We ran HSE06 ΔSCF on r2SCAN+rVV10 geometries on a Si atom (bonded to 3 O and C) of intact adsorbed (3-aminopropyl)triethoxysilane on a-Al2O3 (7.2 OH/nm²) (coverage = 0.45/nm2) (remark: its lab check passed, but had no case like this; one small patch, and a learned potential made the glass; the surface is metastable, as it has a lower form) and found that its Si 2p3/2 BE (vs. E_vac of the adsorbate-free surface, one-point calibration to experiment) is 107.19 eV.
We ran ωB97M-V/C-PCM//B3LYP-D4 on the aqueous cleavage of the Si-O bond of SiF3-OSiH3 (a cluster model of SiO2) by F⁻ (4 further explicit waters, etchant at 1 mol/L, associative path) (remark: this method missed its lab check; the change with temperature is unreliable) and found that its log10 of the Eyring rate constant per bond (s⁻¹) at 80 °C and 1 M etchant is 7.0.
When the aqueous cleavage of the Si-Br bond of Si(SiH3)3-Br (a cluster model of silicon after a halogen's etch) by F⁻ (6 further explicit waters, etchant at 1 mol/L, associative path) is calculated with PBE0-D3(BJ)/SMD//B3LYP-D4 (remark: this method missed its lab check; the change with temperature is unreliable; rough, as its top isn't a saddle), the log10 of the Eyring rate constant per bond (s⁻¹) at 80 °C and 1 M etchant is 6.8.
We ran HSE06 on r2SCAN geometries on an O atom (bonded to 3 In; 2.71 Å from the defect) at an O vacancy holding two H (charge 0; as two H on metals; the missing O was bonded to 2 In and 2 Zn; nearest metals In at 2.1 Å, Zn at 2.3 Å, In at 2.4 Å, Zn at 2.6 Å and Zn at 3.7 Å) in a-In–Ga–Zn–O with cation ratio In:Ga:Zn = 5:1:3 (remark: such values missed their lab check; a learned potential made the glass) and found that its oxygen-17 quadrupolar coupling C_Q is 4.61 MHz.
When an interstitial Ag atom in hexagonal GaN (charge +2, spin 1/2, about Cs symmetry, nucleus: Ga with 4 N at 1.94 to 1.96 Å, 2.68 Å from the atom with the most spin) is calculated with PBEsol on HSE06 geometries, the nuclear quadrupole coupling constant (NQCC) of gallium-69 is -2.78 MHz and the net unpaired spin inside the atomic Voronoi polyhedron is -0.001 electrons.
We ran r2SCAN on substitutional Al on the Si site at the C-core 90° Shockley partial in CSi in F-43m, #216 (Burgers vector 1/6⟨112⟩, line along ⟨110⟩, glide plane (111), core structure: glide set, with the double-period reconstruction, one defect per 12.3 Å of line) and found that its nearest-neighbour distance of Al in the bulk, charge state -1 is 1.97 Å and its net charge on the aluminum atom from Löwdin population analysis, for the bulk defect with total charge -1 is 0.82 e.
When Nb-site Pt in NNb2 in P-31m, #162 is calculated with PBEsol on r2SCAN geometries (remark: not checked against measurements), the Pt impurity formation energy, referenced to bulk Pt and bulk Nb is 2.52 eV.
When gaseous SeMe(vinyl) (name: methyl(vinyl)selenium) is calculated with G0W0@ωB97X-D3(BJ)//ωB97X-D3(BJ), the ionization energy of occupied level 7, counted from the highest, degenerate levels grouped is 16.0 eV and the ionization energy of occupied level 8, counted from the highest, degenerate levels grouped is 18.5 eV.